formula  space group  case  functional  remark  result
WSTe  Cm, No. 8  -1.6% uniaxial deformation along [100]  LDA  -  hole effective mass m_h* harmonically averaged over directions 0.950 m0
Hf4SnO10  C2/m, No. 12  -  GGA-PBE  doubtful  hole effective mass m_h* harmonically averaged over directions 0.894 m0
SnPtS4  C2/m, No. 12  +3% uniaxial deformation along [001]  PBE+D3(BJ)  -  hole effective mass m_h* harmonically averaged over directions 0.714 m0; E_strain 7.549 meV per atom; σ (uniaxial, tension positive) 3.921 GPa
GaB3N3P  P3m1, No. 156  -  PBE+D3(BJ)  -  hole effective mass m_h* harmonically averaged over directions 0.562 m0
MgAg6Cl8  Fm-3m  -  GGA-PBEsol  -  hole effective mass m_h* harmonically averaged over directions 0.657 m0; G_H 8.33 GPa; polycrystalline Young's modulus (Hill) 23.61 GPa; elastic stiffness c11 65.14 GPa; elastic stiffness c12 38.19 GPa
BaFe2HfO6  R3, No. 146  -  GGA-PBE  -  hole effective mass m_h* harmonically averaged over directions 2.254 m0; highest spin magnetic moment among all atomic sites 3.910 Bohr magnetons
K2As4S7  C2/c  on the lattice of K2Sb4S7  r²SCAN  -  hole effective mass m_h* harmonically averaged over directions 2.312 m0
γ-tungstic oxide  -  -  GGA-PBE  doubtful  hole effective mass m_h* harmonically averaged over directions 1.617 m0
Na2SeO  P31m, No. 157  -  GGA-PBE  -  hole effective mass m_h* harmonically averaged over directions 2.183 m0
Al4PAs3  Cm  -1.5% biaxial strain in the (001) plane  GLLB-SC  -  hole effective mass m_h* harmonically averaged over directions 0.420 m0
MgZnO2  C2/m  -1.5% biaxial strain in the (001) plane  r²SCAN  -  hole effective mass m_h* harmonically averaged over directions 1.029 m0
Y2Mn2O7  Fd-3m  -1% biaxial strain in the (110) plane  GGA-PBEsol  doubtful  hole effective mass m_h* harmonically averaged over directions 1.911 m0
HfTiZr2O8  Immm, No. 71  in the unit cell of HfTiGe2O8  r²SCAN  -  hole effective mass m_h* harmonically averaged over directions 1.831 m0
Mg4TeO7  F-43m, No. 216  -1.2% equibiaxial strain in (001)  GGA-PBEsol  doubtful  hole effective mass m_h* harmonically averaged over directions 1.999 m0
Zr2N2O  I4/mmm, No. 139  -  GGA-PBE  doubtful  hole effective mass m_h* harmonically averaged over directions 0.672 m0
Al2BN3  P63mc, No. 186  at a pressure of 12 GPa  r²SCAN  -  hole effective mass m_h* harmonically averaged over directions 0.890 m0
CdTeMoO6  P-421m, No. 113  -  GLLB-SC  doubtful  hole effective mass m_h* harmonically averaged over directions 5.131 m0
InGaAl2O6  R3, No. 146  +1.6% biaxial (0001) strain at constant perpendicular cell length  GGA-PBE  doubtful  hole effective mass m_h* harmonically averaged over directions 1.832 m0
Lu2GaAlO6  R3  -  MS2  doubtful  hole effective mass m_h* harmonically averaged over directions 1.975 m0
Li2GaBO4  C2/m, No. 12  -  LDA  doubtful  hole effective mass m_h* harmonically averaged over directions 2.496 m0
Cs2In2Br3F3  R3m  +2.4% biaxial strain in the (0001) plane  LDA  -  hole effective mass m_h* harmonically averaged over directions 1.271 m0; E_strain 4.218 meV per atom; mean in-plane stress σ_∥ (positive = tensile) 1.073 GPa
Lu2GaScO6  P-6m2, No. 187  -  vdW-DF2  -  hole effective mass m_h* harmonically averaged over directions 1.429 m0
TaNbO5  Pmn21, No. 31  -1.5% equibiaxial strain in (001)  GGA-PBEsol  -  hole effective mass m_h* harmonically averaged over directions 2.124 m0; E_strain 6.454 meV per atom; mean in-plane stress σ_∥ (positive = tensile) -5.197 GPa
MgCdZn2O4  P1, No. 1  ordered P1 structure with 73% unlike-atom pairs  GGA-PBE  -  hole effective mass m_h* harmonically averaged over directions 0.646 m0; ΔE relative to the Cm configuration -11.20 meV per atom